## Mg₂BaP₂ (I4/mmm)
DFT-PBEsol results
formation enthalpy: -0.93 eV per atom

## HfTeH2 (R3m)
PET-OMAD-S (machine-learned potential) results
formation enthalpy: -0.58 eV per atom

## MnCrNb₂ (Fm3̄m)
r2SCAN+rVV10 results
remark: doubtful: it includes the strain energy of another functional's geometry
formation enthalpy: 0.09 eV per atom

## Cu₂TiMg (P4/mmm)
SCAN results
remark: doubtful: it includes the strain energy of another functional's geometry
formation enthalpy: -0.16 eV per atom